First-principles data

| Formula | Theory | Remark | Point-defect segregation energy from bulk WSi2 (negative if exothermic) [eV] |
|---|---|---|---|
| diffusion of the pair of substitutional S and a vacancy on Si sites along the (211) twin boundary in C11b WSi2 | r2SCAN meta-GGA | not checked against measurements | -1.72 |